compound; system; functional; remark; binding energy (positive if bound) relative to interstitial F 5.2 Å into the amorphous La2O3 (Fermi level at the CBM of amorphous La2O3) [eV]
oxygen vacancy with incorporated fluorine near the interface between amorphous La2O3 and the amorphous SiO2 beneath it; d_int = 2.4 Å (in a-La2O3, from interface #1); HSE06; "one site in one model; a lower electronic state wasn't relaxed; a broken-symmetry spin state; includes a wider rearrangement of the stack; not checked against measurements"; -0.74